We ran r²SCAN+rVV10 on La3AlS6 [Cmc21] and found that its electron DOS effective mass is 1.8 m0, its conduction band effective density of states N_c at 300 K is 6e+19 cm^-3, its energy of the next conduction band above the lowest one is 0.45 eV, its hole effective mass m_p* is 1.3 m0, its m_h* (DOS) is 2.0 m0 and its effective density of states at the valence band edge at 300 K is 7e+19 cm^-3.

When ZrTi4Mn [C2/m] is calculated with r²SCAN, the G is 62.5 GPa, the Young's modulus is 161 GPa, the lateral contraction ratio ν is 0.29, the theoretical density is 5.56 g cm⁻³, the modulus of hydrostatic compression is 125 GPa and the elastic anisotropy (universal index) is 0.14.